Calculated properties

rev-vdW-DF2 run on Pd₂SnSr₅ (Fmmm), V(Sr)⁰ center (3-fold site), 32-atom cell, from the pure elements (remark: doubtful: it includes the strain energy of another functional's geometry) finished: E_form = 1.5 eV